NbCu2CoAl2 (Pmma), +1% uniaxial strain along [010] by LDA => volume 13 Å³/atom